Computed values

AlSb in F-43m, Y on Al's site by DFT-HSE06 (remark: this charge state isn't settled) => d_min(Y–Sb), q = +1 2.93 Å, Y off-site displacement, q = +1 0.79 Å, d_min(Y–Sb), q = 0 2.90 Å, Y off-site displacement, q = 0 1.95 Å
gallium(III) antimonide (GaSb), Y-for-Ga substitution (Y_Ga) by DFT-HSE06 => d_min(Y–Sb), q = 0 2.92 Å, Y off-site displacement, q = 0 2.26 Å